When GaN (wurtzite), Mg content 8.33% and Ge content 8.33% of cation sites (unstressed, one Ga40Mg4Ge4N48 SQS, uniform polarity inversion across the flat-layer hexagonal state) is calculated with GGA-PBEsol (remark: the same calculation in r2SCAN+rVV10 missed its lab check; real films switch at far lower fields), the forward-switching intrinsic E_c, from the steepest gradient of the energy–polarization path is 39.1 MV/cm and the intrinsic coercive field for backward switching, from the steepest slope of the energy path is 38.9 MV/cm.
When AlN (wurtzite), Mg content 16.7% and Zr content 16.7% of cation sites ((0001) film, -1% biaxial strain, Al32Mg8Zr8N48 SQS cell, homogeneous polarization switching via the h-BN-like structure) is calculated with r²SCAN (remark: the same calculation in r2SCAN+rVV10 missed its lab check; real films switch at far lower fields), the forward-switching intrinsic E_c, from the steepest gradient of the energy–polarization path is 28.3 MV/cm and the intrinsic coercive field for backward switching, from the steepest slope of the energy path is 27.7 MV/cm.
We ran GGA-PBEsol on polar orthorhombic (Pca21) ZrO2 with La on 6.25% of the cation sites, Sc on 6.25% of the cation sites and compensating vacancies on 3.12% of the O sites (stress-free, one quasi-random Zr28La2Sc2O62 cell, uniform polarization reversal with oxygen crossing the cation planes, through Pbcm) (remark: the same calculation in r2SCAN+rVV10 missed its lab check; a more distorted form of the stress-free polar phase is lower; real films switch at far lower fields) and found that its forward-switching intrinsic E_c, from the steepest gradient of the energy–polarization path is 15.7 MV/cm and its intrinsic coercive field for backward switching, from the steepest slope of the energy path is 19.8 MV/cm.
We ran r²SCAN on ZrO2:Zn (Pca2₁, 3.12% cation-site substitution, 1.56% of O sites vacant for charge balance) (film orientation (001), biaxial strain +2%, one Zr31ZnO63 SQS, switching path: uniform, polar ↔ spacer layer swap) (remark: the same calculation in r2SCAN+rVV10 missed its lab check; real films switch at far lower fields) and found that its forward-switching intrinsic E_c, from the steepest gradient of the energy–polarization path is 23.7 MV/cm and its intrinsic coercive field for backward switching, from the steepest slope of the energy path is 35.0 MV/cm.
When Hf0.5Zr0.5O2:Ba (Pca2₁, 3.12% cation-site substitution, 1.56% of O sites vacant for charge balance) ((111)-oriented film at -3% epitaxial strain, biaxial, one Zr16Hf15BaO63 special quasirandom structure, uniform switching through the Pbcm phase, oxygen ions passing through the cation planes) is calculated with r2SCAN+rVV10 (remark: this method missed its lab check; real films switch at far lower fields), the forward-switching intrinsic E_c, from the steepest gradient of the energy–polarization path is 14.8 MV/cm and the intrinsic coercive field for backward switching, from the steepest slope of the energy path is 16.7 MV/cm.
When polar orthorhombic (Pca21) ZrO2 with Mg on 6.25% of the cation sites and Nb on 12.5% of the cation sites (no applied stress, one quasirandom Zr26Nb4Mg2O64 supercell, single-domain homogeneous reversal by way of the T phase (P4_2/nmc)) is calculated with r²SCAN (remark: the same calculation in r2SCAN+rVV10 missed its lab check; real films switch at far lower fields), the forward-switching intrinsic E_c, from the steepest gradient of the energy–polarization path is 6.2 MV/cm and the intrinsic coercive field for backward switching, from the steepest slope of the energy path is 8.9 MV/cm.
We ran GGA-PBEsol on ZrO2:In (Pca2₁, 6.25% cation-site substitution, 1.56% of O sites vacant for charge balance) ((111) film, +2% biaxial strain, Zr30In2O63 SQS cell, homogeneous polarization switching via the tetragonal phase) (remark: the same calculation in r2SCAN+rVV10 missed its lab check; probably an upper bound; real films switch at far lower fields) and found that its forward-switching intrinsic E_c, from the steepest gradient of the energy–polarization path is 6.3 MV/cm and its intrinsic coercive field for backward switching, from the steepest slope of the energy path is 7.4 MV/cm.
We ran r²SCAN on polar orthorhombic (Pca21) HfO2 with Sc on 3.12% of the cation sites and H on 1.56% of the anion sites (stress-free, one quasi-random Hf31ScO63H cell, uniform polarization reversal through the tetragonal structure) (remark: the same calculation in r2SCAN+rVV10 missed its lab check; real films switch at far lower fields) and found that its forward-switching intrinsic E_c, from the steepest gradient of the energy–polarization path is 18.8 MV/cm and its intrinsic coercive field for backward switching, from the steepest slope of the energy path is 18.0 MV/cm.
When polar orthorhombic (Pca21) HfO2 with S on 3.12% of the anion sites (stress-free, Hf32O62S2 cell, uniform polarization reversal with oxygen crossing the cation planes, through Pbcm) is calculated with r2SCAN+rVV10 (remark: this method missed its lab check; real films switch at far lower fields), the forward-switching intrinsic E_c, from the steepest gradient of the energy–polarization path is 14.0 MV/cm and the intrinsic coercive field for backward switching, from the steepest slope of the energy path is 14.0 MV/cm.
When wurtzite AlN with Zn on 8.33% of the cation sites and Hf on 8.33% of the cation sites ((0001) film at -1% biaxial strain, one quasi-random Al40Zn4Hf4N48 cell, uniform polarization reversal through the layered hexagonal structure) is calculated with r²SCAN (remark: the same calculation in r2SCAN+rVV10 missed its lab check; real films switch at far lower fields), the forward-switching intrinsic E_c, from the steepest gradient of the energy–polarization path is 35.6 MV/cm and the intrinsic coercive field for backward switching, from the steepest slope of the energy path is 35.6 MV/cm.